{"compound": "aqueous [Pt(C2O4)(H2O)2]", "system": "square planar, singlet, ligand bound by 2 carboxyl O; ligand, in any protonation state: oxalate", "method": "B3LYP-D4/C-PCM with 12 explicit outer waters", "mean Pt–O_carboxyl distance [Å]": 2.016, "mean Pt–O(aqua) distance [Å]": 2.048, "number of hydrogen bonds donated to outer-sphere water molecules": 4, "total number of HBs accepted from the outer solvating waters": 4}
{"compound": "[Pt(C3H2O4)(H2O)2] dissolved in water", "system": "square planar, singlet, ligand bound by 2 carboxyl O; ligand, in any protonation state: malonate", "method": "B3LYP-D4/C-PCM with 12 explicit outer waters", "mean Pt–O_carboxyl distance [Å]": 2.002, "mean Pt–O(aqua) distance [Å]": 2.056, "number of hydrogen bonds donated to outer-sphere water molecules": 4, "total number of HBs accepted from the outer solvating waters": 6}